Calculated properties

Crystal, Symmetry, Method, Result
CuNiZrHf, "Amm2, no. 38", r2SCAN, field gradient Vzz (Cu) 5.08 ×10²¹ V/m²; field gradient's asymmetry (Cu) 0.04; quadrupole coupling size (Cu) 27.0 MHz; highest NQR line (Cu) 13.5 MHz
RaB2C2, "I4/mcm, no. 140", HSE06, calculated least direct gap 0.90 eV; calculated band gap with spin-orbit coupling 0.39 eV; calculated least direct gap with spin-orbit coupling 0.65 eV